* solid Mo(C6H8N)3 (C6H8N has SMILES Cc1ccc(C)[n-]1), molecular crystal, SG P21/c, 8 f.u./primitive cell: PBE0-D4//rev-vdW-DF2 (remark: the same calculation in rev-vdW-DF2 missed its lab check on differences between like compounds) electronic energy change on sublimation (no vibrational terms) 115.1 kJ/mol, sublimation enthalpy at 298 K from the static energy with a −2RT correction 110.1 kJ/mol, D4 dispersion correction to the static sublimation energy 113.8 kJ/mol
* HBr + Cd(OH)(SeH)(H2O)2 → CdBr(OH)(H2O)2 + SeH2 (in water), 1 M undissociated species in pure water, implicit solvent only: PBE0-D3(BJ)/SMD//B3LYP-D4 (remark: checked against only a few measurements) G(products) − G(reactants) at 25 °C -44.0 kJ/mol
* bare α-Al2O3(1-102), ordered monolayer of the phosphonic acid C10H6F17O3P (R-PO(OH)2 → RPO3H* + H*, R = 1H,1H,2H,2H-perfluorodecyl, H* on a surface anion), 3.08 molecules per nm², 3 per cell: r2SCAN+rVV10 on rev-vdW-DF2 geometries (remark: this kind of calculation missed its lab check; such changes were mostly too negative; protons moved, so the layer isn't quite the equation's product) vacuum level shift ΔE_vac on coating, excluding band bending 0.77 eV
* p(2×2)-O on Ru(0001) at a quarter monolayer in hcp hollows, band of the umbrella of CH3 bonded to Ru (one mode per cell) at the reacting site after the step Pt(MeCp)Me3 → Pt(MeCp)Me2* + Me*, computational cell 1.0 nm² in area: rev-vdW-DF2 (remark: not checked against measurements; the product may have lower forms) IR intensity per cell with the field normal to the surface 0.4 km/mol
* HfO2 in the tetragonal P42/nmc phase with 3.12% scandium and 3.12% phosphorus substitution on the cation sublattice, fully relaxed Hf30ScPO64 supercell, one special quasi-random structure: DFT-LDA (remark: the same calculation in r2SCAN+rVV10 missed its lab check) energy relative to the polar orthorhombic Pca2_1 phase -12.6 meV per formula unit
* InSb in F-43m, cleavage on the (111) plane, cut between atomic planes 2.84 Å apart, with In outermost on one side and Sb on the other: r²SCAN surface broken bond density Db 5.4 per nm², constrained (uniaxial-strain) modulus M normal to the plane 82 GPa
* Co_5 cluster on low-cristobalite SiO2(101) with 4.9 single silanol groups per square nanometre, lowest-energy geometry found, no chemical reaction with the support: GGA-PBEsol (remark: the same calculation in r2SCAN+rVV10 missed its lab check; may include a change of the surface itself; rests on an intact structure that is metastable against reacting with the surface; a cluster changed between flat and heaped in this method; the flat form isn't level) average adatom–adatom binding energy per atom of the cluster, isolated-adatom reference (positive = attractive) 2.34 eV, reaction energy for cluster(N) → cluster(N−1) + isolated adatom, all adsorbed 3.04 eV, per-atom energy with the bulk metal as zero 2.68 eV, Eb/n relative to isolated gas-phase atoms (positive = bound) 3.14 eV, energy to split into supported clusters of 3 and 2 atoms 3.32 eV
* reaction Al(EtCp)Cl2* → Al(EtCp)Cl* + Cl* on Al/Ru-terminated RuAl(110): harmonic transition-state theory on optB88-vdW//rev-vdW-DF2 (remark: the same calculation in rev-vdW-DF2 missed its lab check on barriers) log10 of the fraction of gas-phase collisions with the surface that lead to reaction at 300 °C 0.0
* In-Ga-Zn oxide (amorphous, 4:1:1 metal atomic ratio), O atom (of those within 4 Å) whose 1s level changes most at an O vacancy holding one H (charge +1): HSE06 ΔSCF on r2SCAN geometries (remark: not checked against measurements; a learned potential made the glass; without the cell's charged background, about 0.2 eV higher per unit of positive charge; some sites include a lasting rearrangement of the glass) mean O 1s core-level binding-energy shift over the 4 sites bonded to 4 In (relative to the O mean in the defect-free film) 0.20 eV
* Pb-doped 3C-SiC (F-43m) with 6.25% of the C sites substituted (3.0×10²¹ cm⁻³), regularly spaced neutral dopants, constrained to the pristine r2SCAN cell, no SO coupling: HSE06 on r2SCAN geometries (remark: not checked against measurements; the doped cell is a semimetal; the valence band edge is ill-defined) theoretical mean energy of the in-gap impurity band above the valence band maximum 0.91 eV, theoretical lowest energy of the dopant-induced band in the gap, referenced to the top of the valence band 0.54 eV, theoretical upper edge of the in-gap impurity band relative to the VBM 1.47 eV, occupancy of the in-gap impurity band 99 %, dopant (Pb) contribution to the in-gap defect band 32 %, total projected weight of the in-gap impurity states on Pb's neighbors 22 %
* Se-doped 3C-SiC (F-43m) with 3.12% of the C sites substituted (1.5×10²¹ cm⁻³), periodic dopants in the neutral charge state, lattice vectors of the r2SCAN-relaxed undoped host: r²SCAN (remark: not checked against measurements) average relative lattice constant change expected on relaxing the supercell 0.674 %, fractional lattice constant change divided by dopant number density 4.46 Å3, theoretical change in Eg due only to the lattice strain from the dopants 0.013 eV
* BN in F-43m, Mg migration by the vacancy mechanism, path: the lowest for long-range travel, on B's site, paired with a vacancy of B, charge -4: GGA-PBEsol (remark: the pair may not be bound; not checked against measurements) E_mig 2.97 eV, migration volume (positive if pressure raises the barrier) 0.5 Å3, strain derivative of the migration barrier for biaxial strain in the (001) plane (tensile positive), minimum over orientations -137 meV/%, rate of change of the diffusion barrier with equibiaxial tensile strain in the (001) plane, highest value over orientations 169 meV/%, (∂Em/∂ε)_min over orientations, uniaxial stress along [110], tension positive -120 meV/%, maximum strain derivative of the migration barrier over orientations, uniaxial stress along [110] (tensile strain positive) 100 meV/%
* bare Ge(100) slab with p(2×2) dimer buckling, surface Ge atom (bonded to 3 Ge, and to Hf of the adsorbate; 0.5 Å below the adsorbate-free surface's top heavy atom) beside intact adsorbed HfI4, 0.78 nm⁻² coverage: r2SCAN ΔSCF on r2SCAN+rVV10 geometries (remark: its lab check passed, but had no case like this; a 3p hole stands in for the 3d one) BE(Ge 3d5/2) relative to E_vac of the surface prior to adsorption (single-line experimental calibration) 33.55 eV, Ge 3d5/2 BE shift from the substrate signal -0.25 eV, initial-state Ge 3d5/2 chemical shift referenced to the substrate signal -0.23 eV, final-state contribution to the Ge 3d5/2 core-level shift relative to the substrate peak -0.02 eV
* β-Si3N4(0001) with 6.0 OH and 6.0 NH per nm², after adsorbing 1.3 HCl per nm², periodic surface cell, 1.50 nm² in area: r2SCAN+rVV10 (remark: a rebuilt layer, which a real surface needn't reach; from a provisional projection; the starting surface has a lower form) initial-state average ICOHP of the back bonds to Si left unbroken, for surface N that gains 1 added H neighbours -8.25 eV, mean ICOHP of remaining nitrogen–silicon back bonds after the modification at surface N attached to 1 added H -8.51 eV
* In-Ga-Zn oxide (amorphous, 2:3:1 metal atomic ratio), O atom (bonded to 2 In and 2 Ga; 3.49 Å from the defect) at an O vacancy holding one H (charge +1; as H on metal; the missing O was bonded to 1 In, 1 Ga and 2 Zn; nearest metals Zn at 1.9 Å, Zn at 2.0 Å, Ga at 2.1 Å, In at 2.4 Å and In at 3.3 Å): r²SCAN (remark: such values missed their lab check; a learned potential made the glass) ¹⁷O QCC (C_Q) 3.00 MHz, quadrupolar asymmetry parameter ηQ 0.65
* single Mg atom adsorbed on monolayer 1T-PtSe2: rev-vdW-DF2 (remark: the same calculation in r2SCAN+rVV10 missed its lab check on metal adatoms) adsorption energy relative to the free atom (negative = bound) -0.807 eV